First-principles data

At the MACE-MPA-0 (machine-learned potential) level, monoclinic AlIn₂Sr₂ in C2/m (remark: without LO-TO splitting) shows a top optical phonon of 210 cm⁻¹. At the DFT (PBEsol) level, cubic RuTiV₂ in F-43m (remark: without LO-TO splitting) shows a top optical phonon of 289 cm⁻¹. According to DFT (r2SCAN), tetragonal InScZr in I4mm has a lattice constant a of 3.358 Å, a lattice constant c of 12.21 Å, a density of 6.058 g/cm³, a mean distance to the nearest neighbour of 3.115 Å and a shortest distance between two atoms of 3.108 Å. According to DFT (PBEsol), the monoclinic Mg₂MnS₆Sc₂(110) surface in C2/m (10.4 Å thick) has a net moment of 0.45 μB per atom. At the hybrid DFT (HSE06) level, orthorhombic Cu₅Ge₂Mn in Amm2 (remark: not the ground state) shows a net moment of 0.55 μB per atom. As measured, O4Pb3 (red lead, P42/mbc) has a formation enthalpy of -171.7 kcal/mol (298 K). At the rev-vdW-DF2 level, monoclinic O₄Pb₃ in P2₁/c shows an energy of formation of -1.12 eV per atom. According to DFT (r2SCAN), the neutral Ti_S defect (4-fold site) in a sheet of S₃Ti (cell size N_atoms = 32) (remark: doubtful) has an ionization potential of 6.11 eV. According to DFT-LDA, a neutral Si vacancy in Mo2CSi in P-6m2 (36-atom cell, from the pure elements) (remark: doubtful: it includes the strain energy of another functional's geometry) has a defect formation energy of 2.07 eV. At the WC level, the hexagonal PtRh₃(0001) surface in P6₃/mmc (6.6 Å thick) (remark: doubtful: it includes the strain energy of another functional's geometry) shows a surface energy of 2.13 J/m². At the MS-B86bl level, cubic HfNi₄Zr in F-43m shows a density of states within about 0.4 eV of the Fermi level of 0.842 states/eV per atom. According to MACE-MPA-0 (machine-learned potential), the O_C defect (site 2 of 4) in monoclinic C₆NbTi₅ in P2/m (1 in every 24 substituted) has a substitution energy of -3.77 eV. According to DFT-LDA, ilmenite-type Cl₃MnNa has a largest spin moment on one atom of 4.368 μB, a magnetocrystalline anisotropy (positive for an easy axis) of 0.005 meV/atom, a magnetocrystalline anisotropy per volume (positive for an easy axis) of 0.041 MJ/m³ and an orbital moment of the most magnetic element of 0.004 μB. At the DFT (r2SCAN) level, the N_O defect (4-fold site) in orthorhombic Cu₃NiO₆ in Cmmm (1 in every 18 substituted) (remark: doubtful: the cell's symmetry or starting geometry may have kept it from a lower structure) shows a density of states within about 0.4 eV of the Fermi level of 0.324 states/eV per atom, a spin polarisation near the Fermi level of -31.35 %, a net spin moment of the cell of 5.966 μB and a largest spin moment on one atom of 0.855 μB. According to hybrid DFT (HSE06), the Zr_Cu defect in delafossite CuGaO₂ (7.69% Zr substitution) (remark: doubtful: differences from other cells or methods may come from unequal k-meshes, smearings or other settings) has a largest spin moment on one atom of 0.693 μB. According to PET-OMAD-S (machine-learned potential), the tetragonal Cu₂Mg₃Rh(110) surface in P4/mmm (11.1 Å thick) has a surface energy of 1.24 J/m². According to RS-DDH, the Mo_Te defect in trigonal InSiTe₃ in P-31m (1 in every 18 substituted) (remark: doubtful) has a net spin moment of the cell of 2 μB.